First-principles data

## amorphous Al2O3 film surface with an areal OH density of 7.2/nm², bis(tert-butylimido)bis(dimethylamido)molybdenum adsorbed on a full inhibitor layer of aniline (bound by aniline + OH* → C6H6N* + H2O; 4.5 per nm²), less one molecule per cell,, 1.11 nm² supercell
optB88-vdW//r2SCAN+rVV10 results
remark: not checked against measurements; crowded by its periodic images; one patch of a glass that a learned potential made; the slab has a lower form
molecular adsorption energy, E(surface + molecule) − E(surface) − E(molecule): -1.14 eV

## bare Ru(0001), dicobalt hexacarbonyl tert-butylacetylene adsorbed, 1.01 nm² cell
RPBE//r2SCAN+rVV10 results
remark: not checked against measurements; the adsorbed molecule has a nearly broken bond
molecular adsorption energy, E(surface + molecule) − E(surface) − E(molecule): -2.49 eV

## bare (110) face of tungsten, trimethylaluminium adsorbed, 1.13 nm² supercell
rev-vdW-DF2//r2SCAN+rVV10 results
remark: this method missed its lab check on desorption
molecular adsorption energy, E(surface + molecule) − E(surface) − E(molecule): -1.84 eV

## bare (110) face of molybdenum, MoCl5 adsorbed on a full inhibitor layer of p-toluidine (bound by toluidine → C7H8N* + ½ H2; 2.0 per nm²), 1.54 nm² supercell
r2SCAN+rVV10 results
remark: not checked against measurements; the adsorbed precursor is ionized, so this holds only at about one per cell
molecular adsorption energy, E(surface + molecule) − E(surface) − E(molecule): -3.11 eV

## methylated amorphous SiO2 with 2.8 × 10¹⁴ Si-CH3/cm² and 1.4 × 10¹⁴ OH/cm² (SiOCH model), diethyl sulfide adsorbed, 1.45 nm² supercell
r2SCAN+rVV10 results
remark: not checked against measurements; one patch of a glass that a learned potential made; the slab may have a lower form
molecular adsorption energy, E(surface + molecule) − E(surface) − E(molecule): -0.73 eV

## a-Si3N4 with 4.3 NH2/nm² and 4.3 NH/nm², TiCl4 adsorbed on a full inhibitor layer of acetylacetone (enol) (bound by Hacac + NH2* → C5H7O2* + NH3; 3.4 per nm²), less one molecule per cell,, 1.16 nm² supercell
r2SCAN+rVV10 results
remark: not checked against measurements; one patch of a glass that a learned potential made; the slab has a lower form
molecular adsorption energy, E(surface + molecule) − E(surface) − E(molecule): -1.12 eV

## bare (111) face of copper, TaCl5 adsorbed, 0.88 nm² supercell
optB88-vdW//r2SCAN+rVV10 results
remark: not checked against measurements
molecular adsorption energy, E(surface + molecule) − E(surface) − E(molecule): -1.00 eV

## bare noncrystalline HfO2, HfCl4 adsorbed on a full inhibitor layer of (dimethylamino)trimethylsilane (bound by SiMe3(NMe2) → SiC3H9* + C2H6N*; 0.8 per nm²), 1.19 nm² supercell
HSE06-D3(BJ)//r2SCAN+rVV10 results
remark: not checked against measurements; one patch of a glass that a learned potential made
molecular adsorption energy, E(surface + molecule) − E(surface) − E(molecule): -3.46 eV

## TiN(100) (clean surface), RuO4 adsorbed on a full inhibitor layer of trichloro(propyl)silane (bound by Si(nPr)Cl3 → SiC3H7Cl2* + Cl*; 1.7 per nm²), 1.78 nm² supercell
optB88-vdW//r2SCAN+rVV10 results
remark: not checked against measurements; its electronic state is in doubt
molecular adsorption energy, E(surface + molecule) − E(surface) − E(molecule): -5.48 eV

## bare (111) face of platinum, tricarbonyl(2,3-dimethylbutadiene)ruthenium adsorbed, 1.07 nm² supercell
RPBE//r2SCAN+rVV10 results
remark: not checked against measurements; its electronic state is in doubt; the adsorbed molecule has a nearly broken bond
molecular adsorption energy, E(surface + molecule) − E(surface) − E(molecule): -0.09 eV

## bare C54-TiSi2(001), MoOF4 adsorbed, 1.57 nm² cell
r2SCAN+rVV10 results
remark: not checked against measurements; a lower, reacted state exists; the slab has a lower form
molecular adsorption energy, E(surface + molecule) − E(surface) − E(molecule): -2.93 eV

## amorphous TiO2 film surface with an areal OH density of 4.1/nm², acetylacetone (enol) adsorbed, 1.46 nm² supercell
optB88-vdW//r2SCAN+rVV10 results
remark: not checked against measurements; one patch of a glass that a learned potential made
molecular adsorption energy, E(surface + molecule) − E(surface) − E(molecule): -1.19 eV

## a-MoO3 surface (4.1 OH nm⁻²) representing the native oxide of molybdenum, HfCl4 adsorbed on a full inhibitor layer of butylphosphonic acid (bound by BuPO3H2 + OH* → PC4H10O3* + H2O; 3.4 per nm²), less one molecule per cell,, 1.46 nm² supercell
rev-vdW-DF2//r2SCAN+rVV10 results
remark: not checked against measurements; includes a rearrangement of the surface; one patch of a glass that a learned potential made; the reference layer relaxed to a lower form
molecular adsorption energy, E(surface + molecule) − E(surface) − E(molecule): -0.98 eV